According to LAK on r²SCAN geometries, an In atom (bonded to 5 O; 2.59 Å from the defect) at an O vacancy holding two H (charge +2; as one H on metal and a hydroxyl; the missing O was bonded to 3 In; nearest metals In at 2.0 Å, In at 2.3 Å, In at 2.6 Å, In at 2.9 Å and In at 3.3 Å) in amorphous indium gallium zinc oxide with an atomic ratio of In:Ga:Zn = 5:1:6 (remark: such values missed their lab check, which had only other elements; a learned potential made the glass; the sign means little, as η is near 1) has a quadrupole coupling C_Q of ¹¹⁵In of 152 MHz.
At the r²SCAN level, an additional Cu atom in organosilicate glass (SiCOH) containing one CH3 group for every three Si (averaged over cells with only the lowest-energy site of each counted) (remark: not checked against measurements; the glass is a bond-switching model) shows a transition level above valence band (+1/-1) of 4.20 eV.
According to ωB97M-V/C-PCM//B3LYP-D4, the Ga-O bond-breaking step in the wet etch of Ga(OH)2(H2O)-OSi(OH)3 (cluster model of Ga silicate) by aqueous HF with H3O⁺ (reactants plus 3 explicit H2O, preformed etchant complex conc. 1 M, incoming group attaches to the metal first) (remark: this method missed its lab check; includes the metal's uptake of water; the metal may hold too few waters; forms with a further bridge, which can be much lower, were left out) has a Gibbs energy of the reactant complex relative to the separated reactants (25 °C) of -27.2 kJ/mol, a Gibbs energy of the first transition state relative to the separated reactants (Ga-F forms and H transfer, 25 °C) of -11.5 kJ/mol, a Gibbs energy of the first intermediate relative to the separated reactants (with the bond whole and a new group other than water on the metal, 25 °C) of -69.0 kJ/mol, a Gibbs energy of the second transition state relative to the separated reactants (H transfer, 25 °C) of -20.6 kJ/mol, a Gibbs energy of the second intermediate relative to the separated reactants (with the bond whole and a new group other than water on the metal, 25 °C) of -36.9 kJ/mol and a Gibbs energy of the third transition state relative to the separated reactants (Ga-O breaks, 25 °C) of -32.5 kJ/mol.
According to r²SCAN+rVV10, nitrogen-doped t-HfO2 (P42/nmc), anion-site dopant fraction 3.12%, compensating oxygen-vacancy fraction 1.56% of O sites (supercell of Hf32O61N2, σij = 0 for all components) (remark: the tetragonal cell is distorted, and is tetragonal only on average; the atoms moved further after the cell was relaxed, which leaves some stress) has a volume per cation site of 32.89 Å³.
According to r²SCAN ΔSCF on HSE06 geometries, a Ga atom (bonded to 4 O at 1.79 to 1.95 Å; 6.1 Å from the defect's centre; 1.1 Å into the amorphous In3GaZn2O8 from the interface) at an O vacancy with added H (charge +3; 0.3 Å into the amorphous HfO2 from the interface) in a stack of a-HfO2 on a-In3GaZn2O8 (remark: atoms' shifts narrowly missed their lab check; one small model of the interface; includes a wider rearrangement of the stack; atoms move off their sites; the passivant doesn't stay bonded at the defect) has a core-level Ga 2p binding-energy shift (relative to the mean line inside the amorphous In3GaZn2O8 without the defect) of 0.53 eV.
At the rev-vdW-DF2//r²SCAN+rVV10 level, the reaction BuPO3H2 → O2P(OH)Bu* + H* (by O-H scission; BuPO3H2 = butylphosphonic acid) on amorphous WO3 with 4.1 OH per nm² (a model of tungsten's native oxide) (1.46 nm² cell) (remark: r2SCAN+rVV10 missed its lab check on barriers; a lower path may exist; one patch of a glass that a learned potential made) shows an activation barrier (from the adsorbed state) of 0.50 eV and a transition-state energy (relative to the separated reactants) of -1.07 eV.
At the CCSD(T)//ωB97X-D3(BJ) level, the Sn(OH)3⁻ + Cl dissociation channel of electron attachment to an isolated SnCl(OH)3 molecule (remark: not checked against measurements) shows a thermochemical threshold energy at 0 K of 0.74 eV.
At the HSE06 on r²SCAN geometries level, an O atom (bonded to 3 Ga; 3.76 Å from the defect) at an O vacancy (charge +2; the missing O was bonded to 4 Ga; nearest metals Ga at 1.9 Å, Ga at 2.1 Å, Ga at 2.2 Å, Ga at 2.4 Å and Ga at 3.6 Å) in amorphous oxide of Ga and Zn in the atomic ratio 5:1 (remark: such values missed their lab check; a learned potential made the glass) shows a quadrupole coupling C_Q of ¹⁷O of 5.49 MHz.